First-principles data

MnIn2S2Se2 (space group P1); DFT-r2SCAN; net magnetization: 0.7 μB per atom
Al3InP2AsSb (space group P1); DFT-r2SCAN; calculated E_gap: 1.5 eV
MgCaZn3Te5 (space group Imm2); DFT-PBEsol; lowest zone-center optical phonon frequency (negative if imaginary): 13.18 cm-1; average high-frequency dielectric constant: 7.233; zero-frequency electronic refractive index (directional average): 2.689
CsMgN3O6 (space group R3); PBEsol+D3(BJ); formation energy from the elements: -1.0 eV/atom
V4GeSn3 (space group P-43m); AM05 (remark: not the ground state); net magnetization: 0.9 μB per atom
CuAg2Al (space group I4/mmm), constrained to the CuAg2In lattice; DFT-HSE06; calculated E_gap: 0.0 eV
RbZnP (space group P63/mmc); PET-OMat-S+D3(BJ) (machine-learned potential); cell volume per atom: 26 A^3/atom
ZrTi5N6 (space group P-3m1); MN15-L; density of states N(E) averaged over approximately EF ± 0.4 eV: 0.350 states/eV per atom
Tl2AsF5 (space group I4mm); SCAN+rVV10; cell volume per atom: 18 A^3/atom
AcHgO6I (space group P312), -1.5% (0001) biaxial strain; DD-PBE0+SOC; calculated E_gap: 4.0 eV
Ir2Hg5 (space group C2/m); DFT-HSE06; bulk elastic modulus: 90 GPa
SnMg3O4 (space group P-4m2); optB88-vdW; formation energy from the elements: -2.4 eV/atom
PoGa2S4 (space group I4/m); rVV10+SOC; formation energy from the elements: -0.6 eV/atom
CV2 (space group P-3m1), strained +1.8% in shear between [0001] and [1-100]; AM05; density of states N(E) averaged over approximately EF ± 0.2 eV: 0.546 states/eV per atom; ⟨vF⟩: 2.199 10⁵ m/s; total energy per atom referenced to zero strain: 0.289 meV per atom; shearing stress: 0.188 GPa
CaGa2Se4 (space group P-42m); DFT-PBEsol (remark: without LO-TO splitting); highest Γ-point phonon frequency: 276 cm-1
NbAu (space group Pmma); PET-OMat-S (machine-learned potential); bulk elastic modulus: 172 GPa
Ca2PtGaN (space group P4/mmm); DFT-PBEsol (remark: without LO-TO splitting); highest Γ-point phonon frequency: 760 cm-1
MgZrZn (space group P4/nmm), +3.6% (001) biaxial strain; DFT-HSE06; calculated E_gap: 0.0 eV
LaPtSb (space group F-43m); DFT-PBEsol (remark: without LO-TO splitting); highest Γ-point phonon frequency: 155 cm-1
Pd2P (space group Fm-3m); PET-OMAD-S (machine-learned potential) (remark: without LO-TO splitting); highest Γ-point phonon frequency: 287 cm-1
Zn2In (space group Cmcm); DFT-r2SCAN; lowest zone-center optical phonon frequency (negative if imaginary): 25.67 cm-1
Mg2STe (space group P3m1), -2% [0001] uniaxial strain; DFT-r2SCAN; cell volume per atom: 28 A^3/atom
Pd2GeSb (space group Pmc21); DFT-HSE06; density of states N(E) averaged over approximately EF ± 0.2 eV: 0.353 states/eV per atom
Cd3ZnS3Te (space group P3m1), +3% biaxial strain in the (0001) plane; DFT-r2SCAN (remark: without LO-TO splitting); highest Γ-point phonon frequency: 314 cm-1
AgZrPd2 (space group P4/mmm); DFT-PBEsol; second-order elastic constant C13: 107.8 GPa; second-order elastic constant C33: 271.3 GPa; second-order elastic constant C44: 60.84 GPa; Drude ħω_p (rms average over x, y and z): 4.456 eV; Drude plasma frequency for light polarized in the basal plane: 4.693 eV; Drude plasma energy ħω_p along the c axis: 3.941 eV
BaSrMg4 (space group Imm2); DFT-r2SCAN; formation energy from the elements: 0.0 eV/atom
Ta4W (space group R-3m); DFT (LDA); calculated E_gap: 0.0 eV
WTi2C3 (space group Amm2); mBEEF; density of states N(E) averaged over approximately EF ± 0.2 eV: 0.602 states/eV per atom
CsNaPdH2 (space group I4mm), -1.5% (001) biaxial strain; DFT-r2SCAN; a-axis length: 3.879 Å; cell length c: 14.58 Å; ρ_calc: 4.000 g cm⁻³; average nearest-neighbor distance ⟨dNN⟩: 2.144 Å; shortest H–X distance (X in the first shell): 1.666 Å; longest H bond length in the first coordination shell: 1.679 Å
AlGaS3 (space group Cc); HSE12s (remark: doubtful: it includes the strain energy of another functional's geometry); Ga2S3–Al2S3 mixing energy (Cc endmembers as reference): 1.749 meV per atom
LaInS3 (space group Pnma); mBEEF; cell volume per atom: 24 A^3/atom
WSSe (space group R3m), 6 GPa; r²SCAN+D3(BJ); ΔV/V0: -8.487 %